DD-r2SCANH with spin-orbit coupling gives kesterite Na<sub>2</sub>ZnSnS<sub>4</sub> a calculated bandgap of 3.92 eV. When it is measured, the band gap is 3.1 eV (tetragonal).
DFT (r2SCAN) predicts that RbAg<sub>7</sub>S<sub>4</sub> (P4/n, no. 85) has a calculated bandgap of 0.71 eV.
hybrid DFT (HSE06) predicts that K4CuCl3 (Pm-3m) has a calculated bandgap of 3.23 eV.
HSE06+D3 gives CuSbPoI<sub>2</sub> (P3m1, no. 156) a calculated bandgap of 0.93 eV.